Calculated properties

reduced-density amorphous InGaZnO₄ (ρ = 4.75 g cm⁻³), In atom (with a share of the trapped electrons; neighbours O at 2.07, 2.15, 2.19 and 2.30 Å; nearest metal In at 2.96 Å; 1.95 Å from the defect) at an O vacancy (charge 0; the missing O was bonded to 3 In; nearest metals In at 1.9 Å, In at 2.0 Å, In at 3.0 Å, Zn at 3.3 Å and In at 3.6 Å) | DFT (r2SCAN) (remark: not checked against measurements; a learned potential made the glass; with the core hole its sign may differ) | initial-state chemical shift of the In 1s binding energy from its mean in the defect-free film -0.04 eV | ΔEB(In 1s, initial state) with respect to the same site in the defect-free cell 0.22 eV